Computed values

1. (0001)-oriented wurtzite-phase ZnO, surface-hydroxylated to 5.6 bridging OH groups/nm², C atom (in C2H6Ga; bonded to 3 H and Ga; one of 2 alike) of the adsorbed product of the step O-H* + GaMe3 → O-GaMe2* + CH4, surface coverage 0.92 nm⁻²: r2SCAN+rVV10 (remark: the slab has an unscreened polarization field; the product may have lower forms) bond length C-H 1.09 Å, bond length C-Ga 1.97 Å, height above the adsorbate-free surface's top heavy atom 2.8 Å